Within DFT (r2SCAN), MgZr8 (space group C2/m) is found to have a computed bandgap of 0.00 eV.
The (201) surface of Ca5Al2Bi6 (space group Pbam) was studied in r2SCAN+rVV10, where its workfunction equals 4.04 eV.
Within r2SCAN, from the optical spectrum, RhZn7 (space group Fm-3m) is found to have an intraband plasma frequency of 6.62 eV.
Co4MnS8 (space group C2/m) was studied in DFT (r2SCAN) (remark: without scattering by electrons or spins; metallic, and in good metals electrons carry most of the heat; the lattice part leaves out scattering by electrons, so may be too high), where its lattice thermal conductivity κa at 300 K from r2SCAN BTE calculations equals 2.56 W/m-K, its lattice thermal cond. κ_latt ∥ b (T = 300 K, r2SCAN, Boltzmann eq.) equals 13.61 W/m-K, its κL,c(300 K) from DFT (r2SCAN) + phonon BTE equals 9.64 W/m-K, its Tr(κL)/3 of the isotopically pure material at 300 K (BTE, r2SCAN functional) equals 10.55 W/m-K and its r2SCAN-BTE phonon thermal conductivity at 300 K, maximised over all directions equals 15.35 W/m-K.
Within DFT (r2SCAN), La2Mg3Al (space group R-3m) is found to have a magnetic moment per atom of 0.00 Bohr magnetons per atom.
Within DFT (r2SCAN), KZnPO4 (space group Pna21) is found to have a computed bandgap of 4.77 eV.
Within G₀W₀@r2SCAN (with r2SCAN's spin-orbit coupling added), LaGaTe2 (space group P21/m) is found to have a computed spin-orbit-corrected G0W0 minimum direct gap of 1.67 eV and a computed difference between the direct and fundamental band gaps (G0W0+SOC) of 0.06 eV.
Within r2SCAN+rVV10, Ca3N (space group P-3m1) is found to have a modulus of rigidity (G) of 18 GPa and an elastic modulus (E) of 45 GPa.